Calculated properties

tetragonal P42/nmc Hf0.5Zr0.5O2 with Y substituting 6.25% of the cation sites and charge-compensating vacancies on 1.56% of the O sites, clamped to the polar phase's (111) plane at +3% biaxial strain, in its own lowest orientation, one quasi-random Hf15Zr15Y2O63 cell by r2SCAN+rVV10 (remark: the tetragonal cell is distorted, and is tetragonal only on average) => effective coordination number of yttrium 7.4, average bond length of Y 2.325 angstrom, effective coordination number of hafnium 6.3, average bond length of Hf 2.126 angstrom, effective coordination number of zirconium 6.4, average bond length of Zr 2.148 angstrom
polar Pca2₁ ZrO2 containing Y on 6.25% of cation sites together with compensating O-site vacancies on 1.56% of O sites, (001) film at +3% biaxial strain, one quasi-random Zr30Y2O63 cell by r2SCAN+rVV10 => effective coordination number of yttrium 6.3, average bond length of Y 2.286 angstrom, effective coordination number of zirconium 6.3, average bond length of Zr 2.152 angstrom, effective coordination number of oxygen 3.2, average bond length of O 2.159 angstrom